bixbyite In2O3 (space group Ia-3), Li replacing In, In site with C2 symmetry, charge state -2 by r2SCAN → lithium–oxygen distance for the 2 closest oxygen neighbors 2.06 angstrom, d(Li–O) for the 3rd–4th nearest O atoms 2.35 angstrom, d(Li–O) for the 5th–6th nearest O atoms 2.44 angstrom
bromellite (BeO), Li replacing Be, defect charge of -1 by PBEsol → lithium–oxygen distance for the 3 closest oxygen neighbors 1.79 angstrom, harmonic lithium–oxygen stretch constant for the 3 closest oxygen atoms 5.3 eV/Å², 4th shortest Li–O interatomic distance 1.82 angstrom, k_stretch(Li–O) for the 4th nearest O 4.5 eV/Å²